First-principles data

gaseous GaF2⁺, singlet, cation of: gallium difluoride by ωB97X-D3(BJ) → Hirshfeld charge of the gallium atom 1.28 e, Hirshfeld (stockholder) charge of each F atom -0.14 e
gaseous GaHBr⁺, singlet, cation of: bromohydridogallium by ωB97X-D3(BJ) → Hirshfeld charge of the gallium atom 0.86 e, Hirshfeld charge of the hydrogen atom 0.03 e, Hirshfeld charge of the bromine atom 0.11 e
gaseous Ga(acac)⁻, doublet, anion of: (acetylacetonato)gallium by ωB97X-D3(BJ) → Hirshfeld charge of the gallium atom 0.02 e, net charge on the acac moiety from Hirshfeld population analysis -1.02 e, Hirshfeld spin population ρ_spin(Ga) 0.01, Hirshfeld spin population on the acetylacetonato ligand 0.98
gaseous GaMe2(SiCl3)⁺, doublet, cation of: dimethyl(trichlorosilyl)gallium by ωB97X-D3(BJ) → Hirshfeld charge of the gallium atom 0.59 e, Hirshfeld fragment charge per coordinated methyl group 0.01 e, Hirshfeld charge on the trichlorosilyl ligand 0.39 e, Hirshfeld spin population ρ_spin(Ga) 0.21, Hirshfeld spin population on each methyl ligand 0.06, Hirshfeld spin population on the trichlorosilyl ligand 0.67
gaseous Ga(NCO)2⁻, singlet, anion of: bis(isocyanato)gallium by ωB97X-D3(BJ) → Hirshfeld charge of the gallium atom 0.12 e, Hirshfeld charge on each isocyanato ligand -0.56 e
gaseous GaH2(NH3), name: amminedihydridogallium by ωB97X-D3(BJ) → Hirshfeld charge of the gallium atom 0.05 e, Hirshfeld net atomic charge of each hydrogen atom bonded only to the central gallium atom -0.16 e, partial charge carried by the NH₃ ligand in the Hirshfeld scheme 0.27 e, Hirshfeld spin population ρ_spin(Ga) 0.80, Hirshfeld ρs per terminal H at the central Ga 0.07, spin population on the ammine ligand from Hirshfeld analysis 0.05
gaseous GaH2(OiPr), name: dihydrido(isopropoxo)gallium by ωB97X-D3(BJ) → Hirshfeld charge of the gallium atom 0.48 e, Hirshfeld net atomic charge of each hydrogen atom bonded only to the central gallium atom -0.12 e, sum of Hirshfeld atomic charges over the isopropoxido ligand -0.25 e
gaseous GaHFCl⁻, doublet, anion of: chlorofluorohydridogallium by ωB97X-D3(BJ) → Hirshfeld charge of the gallium atom 0.05 e, Hirshfeld charge of the hydrogen atom -0.19 e, Hirshfeld charge of the fluorine atom -0.42 e, Hirshfeld charge of the chlorine atom -0.43 e, Hirshfeld spin population ρ_spin(Ga) 0.75, Hirshfeld spin population ρ_spin(H) 0.12
gaseous GaMe2(NHMe)⁺, doublet, cation of: dimethyl(methylamido)gallium by ωB97X-D3(BJ) → Hirshfeld charge of the gallium atom 0.66 e, Hirshfeld fragment charge per coordinated methyl group -0.03 e, Hirshfeld charge on the methylamido ligand 0.41 e, Hirshfeld spin population ρ_spin(Ga) 0.04, Hirshfeld spin population on each methyl ligand 0, Hirshfeld spin population on the methylamido ligand 0.96
gaseous GaO⁻, singlet, anion of: gallium monoxide by ωB97X-D3(BJ) → Hirshfeld charge of the gallium atom -0.28 e, Hirshfeld charge of the oxygen atom -0.72 e
gaseous GaMe2(NEtMe), name: (ethylmethylamido)dimethylgallium by ωB97X-D3(BJ) → Hirshfeld charge of the gallium atom 0.50 e, Hirshfeld fragment charge per coordinated methyl group -0.16 e, net charge on the NEtMe moiety from Hirshfeld population analysis -0.19 e
gaseous GaH(NH2)2⁻, doublet, anion of: diamidohydridogallium by ωB97X-D3(BJ) (remark: the ion is at best metastable) → Hirshfeld charge of the gallium atom -0.07 e, Hirshfeld atomic charge of the terminal H on the Ga centre -0.21 e, partial charge carried by each NH₂ moiety in the Hirshfeld scheme -0.36 e, Hirshfeld spin population ρ_spin(Ga) 0.72, Hirshfeld spin population ρ_spin of the single-atom H substituent on the central Ga 0.07, integrated Hirshfeld spin density on each amido ligand 0.11
gaseous GaCl2(AsH3), name: (arsine)dichlorogallium by ωB97X-D3(BJ) → Hirshfeld charge of the gallium atom 0.25 e, Hirshfeld (stockholder) charge of each Cl atom -0.27 e, Hirshfeld charge on the arsine ligand 0.28 e, Hirshfeld spin population ρ_spin(Ga) 0.68, Hirshfeld spin population per Cl atom 0.11, Hirshfeld spin population on the arsine ligand 0.10
gaseous GaMe2(NH3), name: amminedimethylgallium by ωB97X-D3(BJ) → Hirshfeld charge of the gallium atom 0.18 e, Hirshfeld fragment charge per coordinated methyl group -0.22 e, partial charge carried by the NH₃ ligand in the Hirshfeld scheme 0.26 e, Hirshfeld spin population ρ_spin(Ga) 0.75, Hirshfeld spin population on each methyl ligand 0.1, spin population on the ammine ligand from Hirshfeld analysis 0.05
gaseous GaH2(NHMe), name: dihydrido(methylamido)gallium by ωB97X-D3(BJ) → Hirshfeld charge of the gallium atom 0.42 e, Hirshfeld net atomic charge of each hydrogen atom bonded only to the central gallium atom -0.12 e, Hirshfeld charge on the methylamido ligand -0.17 e
gaseous GaCl2I, name: dichloroiodogallium by ωB97X-D3(BJ) → Hirshfeld charge of the gallium atom 0.45 e, Hirshfeld (stockholder) charge of each Cl atom -0.19 e, Hirshfeld charge of the iodine atom -0.08 e
gaseous GaMe2, name: dimethylgallium by ωB97X-D3(BJ) → Hirshfeld charge of the gallium atom 0.33 e, Hirshfeld fragment charge per coordinated methyl group -0.17 e, Hirshfeld spin population ρ_spin(Ga) 0.73, Hirshfeld spin population on each methyl ligand 0.14
gaseous GaCl(OEt)⁻, singlet, anion of: chloro(ethoxo)gallium by ωB97X-D3(BJ) → Hirshfeld charge of the gallium atom -0.03 e, Hirshfeld charge of the chlorine atom -0.47 e, ethoxide ligand charge (Hirshfeld) -0.49 e
gaseous GaHEt⁻, singlet, anion of: ethylhydridogallium by ωB97X-D3(BJ) → Hirshfeld charge of the gallium atom -0.29 e, Hirshfeld atomic charge of the terminal H on the Ga centre -0.27 e, Hirshfeld charge on the ethyl group -0.44 e
gaseous GaCl⁺, doublet, cation of: gallium monochloride by ωB97X-D3(BJ) → Hirshfeld charge of the gallium atom 0.94 e, Hirshfeld charge of the chlorine atom 0.06 e, Hirshfeld spin population ρ_spin(Ga) 0.73, Hirshfeld spin population ρ_spin(Cl) 0.27
gaseous GaCl(AsH3), name: (arsine)chlorogallium by ωB97X-D3(BJ) → Hirshfeld charge of the gallium atom 0.23 e, Hirshfeld charge of the chlorine atom -0.31 e, Hirshfeld charge on the arsine ligand 0.08 e
gaseous GaMe(NHMe)⁻, singlet, anion of: methyl(methylamido)gallium by ωB97X-D3(BJ) → Hirshfeld charge of the gallium atom -0.18 e, Hirshfeld fragment charge of the CH3 ligand -0.40 e, Hirshfeld charge on the methylamido ligand -0.42 e
gaseous GaMe2(CH2tBu)⁻, doublet, anion of: dimethyl(neopentyl)gallium by ωB97X-D3(BJ) (remark: the ion is at best metastable) → Hirshfeld charge of the gallium atom 0.08 e, Hirshfeld fragment charge per coordinated methyl group -0.34 e, Hirshfeld charge on the neopentyl ligand -0.41 e, Hirshfeld spin population ρ_spin(Ga) 0.67, Hirshfeld spin population on each methyl ligand 0.09, Hirshfeld spin population on the neopentyl ligand 0.15
gaseous GaH(NMe3), name: hydrido(trimethylamine)gallium by ωB97X-D3(BJ) → Hirshfeld charge of the gallium atom 0.02 e, Hirshfeld atomic charge of the terminal H on the Ga centre -0.22 e, Hirshfeld charge on the trimethylamine ligand 0.20 e